Calculations on the (101) Nb₄NiAs surface (space group P4/mcc) (5.8 Å film) with DFT-PBEsol yield a surface formation energy of 2.29 J/m2. Calculations on the (110) Ti₂RuAu surface (space group P4/mmm) (4.3 Å film) with BEEF-vdW (remark: doubtful: it includes the strain energy of another functional's geometry) yield a surface formation energy of 1.67 J/m2. Calculations on the (11-20) surface of Mo3RuCo2Si3 (space group P3m1) (3.9 Å film) with DFT-PBEsol yield a surface formation energy of 2.27 J/m2. With DFT-r2SCAN, we obtain for the (010) In₄GaTe₃Se₂ surface (space group R3m) (8.4 Å film) (remark: doubtful: it includes the strain energy of another functional's geometry) a surface formation energy of 0.18 J/m2. Calculations on the (11-20) surface of ScZrP2 (space group R-3m) (9.2 Å film) with DFT-PBEsol yield a surface formation energy of 1.72 J/m2. With rev-vdW-DF2, we obtain for the (110) surface of CdZnS2 (space group Pmn21) (6.8 Å film) (remark: doubtful: it includes the strain energy of another functional's geometry) a surface formation energy of 0.48 J/m2. Calculations on the (001) BaAgSbSe₃ surface (space group P2₁/m) (9.0 Å film) with DFT-PBEsol yield a surface formation energy of 0.34 J/m2. With r²SCAN+D3(BJ)-ATM, we obtain for the (112̄0) YCuSi surface (space group P6₃/mmc) (4.1 Å film) a surface formation energy of 1.76 J/m2. With DFT-PBEsol, we obtain for the (112̄0) CaAg₂Se₂ surface (space group P3̄m1) (8.6 Å film) a surface formation energy of 0.56 J/m2. With DFT-HSE06, we obtain for the (001) monoclinic CoGeO₃ surface (4.9 Å film) a surface formation energy of 0.88 J/m2. With PET-OMAD-S (machine-learned potential), we obtain for the (100) Nb₆WPt surface (space group I4/mmm) (6.9 Å film) a surface formation energy of 2.31 J/m2. Calculations on the (110) surface of InGa2As3 (space group C2221) (11.0 Å film) with DFT-r2SCAN yield a surface formation energy of 0.92 J/m2. With DFT-HSE06, we obtain for the (100) Tl₂MnSiSe₄ surface (space group I4̄2m) (4.0 Å film) (remark: not the ground state) a surface formation energy of 0.19 J/m2. Calculations on the (100) surface of VCo4Ga3 (space group I4/mmm) (10.0 Å film) with MACE-MPA-0 (machine-learned potential) yield a surface formation energy of 1.64 J/m2. With OFR2, we obtain for the (001) Na₃Ca₂BiO₆ surface (space group Fddd) (10.0 Å film) (remark: doubtful: it includes the strain energy of another functional's geometry) a surface formation energy of 1.04 J/m2. With MACE-MPA-0 (machine-learned potential), we obtain for the (010) surface of CrZrTaC3 (space group Imm2) (6.7 Å film) a surface formation energy of 1.76 J/m2. Calculations on the (110) TiNbMnRu surface (space group F4̄3m) (6.5 Å film) with DFT-r2SCAN (remark: doubtful) yield a surface formation energy of 2.40 J/m2. Calculations on the (010) SrYAuSe₃ surface (space group P2₁/m) (6.1 Å film) with DFT-r2SCAN yield a surface formation energy of 0.80 J/m2. With r²SCAN+rVV10, we obtain for the (110) LaAgInGa surface (space group F4̄3m) (7.5 Å film) a surface formation energy of 0.95 J/m2. With SG4, we obtain for the (100) Mg₂Cd₃S₃Se₂ surface (space group Imm2) (8.3 Å film) (remark: doubtful: it includes the strain energy of another functional's geometry) a surface formation energy of 0.41 J/m2. Calculations on the (110) Nb₃Ru₄Al surface (space group P4/mmm) (10.8 Å film) with DFT-r2SCAN yield a surface formation energy of 2.22 J/m2. Calculations on the (010) In₂Al₃P₃As₂ surface (space group Cm) (4.0 Å film) with DFT-PBEsol yield a surface formation energy of 0.63 J/m2. With DFT-r2SCAN, we obtain for the (11-20) surface of BaSrPdAl (space group R3m) (11.0 Å film) a surface formation energy of 0.57 J/m2. With DFT-PBEsol, we obtain for the (110) zircon-type GdCrO₄ surface (7.6 Å film) a surface formation energy of 0.70 J/m2. With r²SCAN+rVV10, we obtain for the (101) Ti₂Rh₄Ni₂B surface (space group I4/mmm) (4.4 Å film) a surface formation energy of 2.63 J/m2. Calculations on the (110) surface of Mg2Y3In (space group P4/mmm) (10.6 Å film) with DFT-r2SCAN yield a surface formation energy of 1.06 J/m2. With MACE-MPA-0+D3(BJ) (machine-learned potential), we obtain for the (112̄0) MgCd₄Te₅ surface (space group R3m) (9.2 Å film) a surface formation energy of 0.35 J/m2. With DFT-r2SCAN, we obtain for the (112̄0) MnSe surface (space group P6₃/mmc) (7.5 Å film) (remark: not the ground state; doubtful: it includes the strain energy of another functional's geometry) a surface formation energy of 0.51 J/m2. With DFT-r2SCAN, we obtain for the (110) Ti₅Pd₃ surface (space group P4/mmm) (4.1 Å film) a surface formation energy of 1.98 J/m2. With PBEsol+D3(BJ), we obtain for the (100) U₂W surface (space group I4/mmm) (6.8 Å film) a surface formation energy of 3.63 J/m2. With PET-OMat-S (machine-learned potential), we obtain for the (100) NbNiAl₂ surface (space group I4̄m2) (3.8 Å film) a surface formation energy of 1.63 J/m2. Calculations on the (100) BaSrCdAs₂ surface (space group Cmc2₁) (9.0 Å film) with DFT-PBEsol yield a surface formation energy of 0.86 J/m2.